{"formula": "diffusion of Ge along the Σ9 (221)[1-10] symmetric tilt grain boundary of fcc Cu", "xc": "GGA-PBEsol", "remark": "the same calculation in r2SCAN missed its lab check", "migration barrier of the pair of substitutional Ge and a vacancy on Cu sites (along [1-10]) [eV]": 0.45, "migration barrier of the pair of substitutional Ge and a vacancy on Cu sites (along [11-4]) [eV]": 0.49, "migration barrier of the Ge interstitial or interstitialcy (along [1-10]) [eV]": 0.40, "migration barrier of the Ge interstitial or interstitialcy (along [11-4]) [eV]": 0.53}